First-principles data

[r2SCAN+U] Mn5O8 (C2/m): gain of the lowest order found, collinear or not, over the try's own = 0.0 meV per magnetic atom, gain of a non-collinear order with the crystal held = 0.0 meV per magnetic atom, gain of a non-collinear order over the lowest collinear one = 0.0 meV per magnetic atom, gain of a non-coplanar order over the lowest flat or collinear one = 0.0 meV per magnetic atom, lead of the lowest order, collinear or not, over parallel spins = 1 meV per magnetic atom, magnetisation with spins free to turn = 0.00 T